Simulation summary

Au5Ag4Bi (P3m1) by r²SCAN => enthalpy of formation 0.12 eV/atom
PdTiSi (P-62m, No. 189) by optB88-vdW => enthalpy of formation -0.76 eV/atom